formula, space group, case, theory, result
Si2Ti3, P4/mbm, -, PBEsol, DOS within ~0.4 eV of E_F 0.784 states/eV per atom
Ge4NiPt3Ti4, P-4m2, "arsenic replacing germanium (4-fold site), 1 in 16", r²SCAN, substitutional energy 0.46 eV